β-Ga2O3 (C2/m), Si on Ga's site next to Zn on Ga's site, charge +1, spin 1/2, on the Ga site with 4 O at a mean 1.84 Å and the Ga site with 4 O at a mean 1.84 Å, about C1 symmetry, nucleus: Ga with 6 O at 1.93 to 2.07 Å, 2.03 Å from the atom with the most spin by r²SCAN on HSE06 geometries -> e²qQ/h for ⁶⁹Ga 11.0 MHz, integrated spin magnetization in the atom's Voronoi volume -0.006 electrons
GaN, Pt at an interstitial site, charge +1, spin 1/2, about C1 symmetry, nucleus: Ga with 4 N at 1.90 to 1.95 Å, 3.63 Å from the atom with the most spin by DFT-HSE06 -> e²qQ/h for ⁶⁹Ga -8.27 MHz, η_EFG 0.08, integrated spin magnetization in the atom's Voronoi volume 0.002 electrons, local s-channel spin population (PAW-sphere projection) -0.001 electrons, local p-channel spin population (PAW-sphere projection) -0.003 electrons, d-orbital spin population in the atom's PAW sphere 0.004 electrons